First-principles data

[r²SCAN and r²SCAN+rVV10] SiTe2 (silicon ditelluride) (I-42d): ordinary index of refraction n_o (E ⊥ c) = 2.861, refractive index for light polarized along the c axis = 2.837
[r²SCAN and r²SCAN+rVV10] AgZn2InTe4 (I-42m): ordinary index of refraction n_o (E ⊥ c) = 2.944, refractive index for light polarized along the c axis = 2.958
[r²SCAN] Ga3AsS3 (Cm): refractive index with the optical electric field at polar angle 30° from the z-axis and azimuthal angle 0° from the x-axis = 2.508, refractive index with the optical electric field at polar angle 60° from the z-axis and azimuthal angle 180° from the x-axis = 2.562, n_b = 2.607
[r²SCAN] Na3Y(CO3)3 (Ama2): n_a = 1.599, n_b = 1.592, refractive index for light polarized along the c axis = 1.552
[r²SCAN] LiC3O3N3H3Cl (R3m): ordinary index of refraction n_o (E ⊥ c) = 1.691, refractive index for light polarized along the c axis = 1.413
[r²SCAN] Mg3Te2Se (Cc): refractive index with the optical electric field at polar angle 59° from the z-axis and azimuthal angle 0° from the x-axis = 2.186, n_b = 2.187, refractive index with the optical electric field at polar angle 31° from the z-axis and azimuthal angle 180° from the x-axis = 2.189
[r²SCAN] La4O4SeS2 (Amm2): n_a = 2.647, n_b = 2.263, refractive index for light polarized along the c axis = 2.179
[r²SCAN] Cd5OS4 (I-4m2): ordinary index of refraction n_o (E ⊥ c) = 2.381, refractive index for light polarized along the c axis = 2.410
[r²SCAN and r²SCAN+rVV10] HgBeTe2 (Pna21): n_a = 2.941, n_b = 3.084, refractive index for light polarized along the c axis = 3.068
[r²SCAN and r²SCAN+rVV10] Ba2ZnHfS5 (Cmc21): n_a = 2.505, n_b = 2.379, refractive index for light polarized along the c axis = 2.275
[r²SCAN] Tl2CuAsO4 (P21): refractive index with the optical electric field at polar angle 29° from the z-axis and azimuthal angle 0° from the x-axis = 2.145, refractive index with the optical electric field at polar angle 61° from the z-axis and azimuthal angle 180° from the x-axis = 2.198, n_b = 2.211
[r²SCAN] SrHfSi2O7 (C2): refractive index with the optical electric field at polar angle 19° from the z-axis and azimuthal angle 180° from the x-axis = 1.741, n_b = 1.774, refractive index with the optical electric field at polar angle 71° from the z-axis and azimuthal angle 0° from the x-axis = 1.788
[r²SCAN] GeTaF7 (P21): n_b = 1.646, refractive index with the optical electric field at polar angle 74° from the z-axis and azimuthal angle 180° from the x-axis = 1.656, refractive index with the optical electric field at polar angle 16° from the z-axis and azimuthal angle 0° from the x-axis = 1.696
[r²SCAN] Ag2ZnGeS4 (Pmn21): n_a = 2.450, n_b = 2.529, refractive index for light polarized along the c axis = 2.560
[r²SCAN] Ag3GeF7 (Cm): refractive index with the optical electric field at polar angle 66° from the z-axis and azimuthal angle 0° from the x-axis = 1.640, n_b = 1.708, refractive index with the optical electric field at polar angle 24° from the z-axis and azimuthal angle 180° from the x-axis = 1.761
[r²SCAN and r²SCAN+rVV10] BaGa2Se4 (I422): ordinary index of refraction n_o (E ⊥ c) = 2.265, refractive index for light polarized along the c axis = 2.534
[r²SCAN] SrSnN2 (I-42d): ordinary index of refraction n_o (E ⊥ c) = 2.438, refractive index for light polarized along the c axis = 2.378
[r²SCAN] LiB6C (Amm2): n_a = 2.920, n_b = 2.450, refractive index for light polarized along the c axis = 2.601
[r²SCAN] CuCNH2S2 (P2_12_12_1): n_a = 2.541, n_b = 2.038, refractive index for light polarized along the c axis = 2.311
[r²SCAN] MgCdGe2P4 (I-4): ordinary index of refraction n_o (E ⊥ c) = 3.066, refractive index for light polarized along the c axis = 3.111
[r²SCAN] CsPO2N2H4 (P43212): ordinary index of refraction n_o (E ⊥ c) = 1.605, refractive index for light polarized along the c axis = 1.595
[r²SCAN] K2SrCdSb2 (Pmc2_1): n_a = 3.066, n_b = 2.698, refractive index for light polarized along the c axis = 3.029
[r²SCAN] KYP4O12 (potassium yttrium polyphosphate) (P2_1): n_b = 1.596, refractive index with the optical electric field at polar angle 46° from the z-axis and azimuthal angle 0° from the x-axis = 1.610, refractive index with the optical electric field at polar angle 44° from the z-axis and azimuthal angle 180° from the x-axis = 1.615
[r²SCAN] BaZnF4 (barium zinc fluoride) (Cmc2_1): n_a = 1.566, n_b = 1.534, refractive index for light polarized along the c axis = 1.555; vs measured: refractive index = 1.5155 (single crystal, middle principal value, along polar a axis (A21am setting)), refractive index = 1.517 (at 530 nm, along c)